DFT results

HSE12s predicts that CsCl-type CoSi (Pm3̄m) has a N(E) within ~0.2 eV of EF of 0.119 states/eV per atom, a degree of spin polarisation around EF of 37.42 % and a largest local spin magnetic moment μ_spin of 1.122 Bohr magnetons.
DFT-PBEsol gives PbSrInSbO₆ (F4̄3m) (fixed PbSrBiSbO₆ cell) a calculated smallest valence-to-conduction band gap at the same k-point of 0.210 eV.
vdW-DF-cx predicts that CuAl₃P₂Se₂ (P4̄m2) has a lowest optical-branch frequency at the BZ center (negative for an imaginary mode) of 54.53 cm^-1.
PBEsol+DMFT gives Rb2MgMnF6 (P4/mmm) (+1.5% biaxial strain in the (001) plane) (remark: not the ground state) a maximum dynamically screened moment of a d shell in the paramagnetic state of 4.919 Bohr magnetons and a maximum short-time (τ = 0) d-shell moment of 4.927 Bohr magnetons.
DFT-HSE06 gives MnCo4Te6 (R-3) (-3% biaxial strain in the (0001) plane) (remark: not the ground state) a calculated Eg of 0.0 eV.
PET-MAD-S 1.6 (machine-learned potential) predicts that La₂YSnSb (Pmc2₁) has a formation energy of -1.0 eV/atom.
DFT-PBEsol gives RuAgCo (Pmm2) a calculated Eg of 0.0 eV.
DFT-HSE06 predicts that Ti₆N₆TeS₂ (P3̄1m) has a calculated Eg of 0.0 eV.